With ωB97X-D3(BJ), we obtain for gaseous ReO(NH2) (name: amidooxorhenium) a rhenium–oxygen distance of 1.670 Å, a rhenium–nitrogen distance of 1.899 Å and a bond angle ∠(N–Re–O) of 132 deg.